First-principles data

According to GGA-PBEsol, Sn3PbGe4Si4 (space group Cm) has a volume of 25.7 Å³ per atom.